DFT results

| Crystal | Space group | Case | Theory | Distance from the Cl atom to its nearest neighbour, Al (charge +2) [Å] | Displacement of the Cl atom from the lattice site (charge +2) [Å] | Distance from the Cl atom to its nearest neighbour, Al (charge 0) [Å] | Displacement of the Cl atom from the lattice site (charge 0) [Å] | Distance from the Cl atom to its nearest neighbour, Al (charge -1) [Å] | Displacement of the Cl atom from the lattice site (charge -1) [Å] |
|---|---|---|---|---|---|---|---|---|---|
| tetragonal ordered Ga0.5Al0.5Sb | P-4m2, #115 | chlorine on the antimony site, chemically ordered alloy | HSE06 | 2.41 | 0.46 | 2.36 | 1.17 | 2.34 | 1.28 |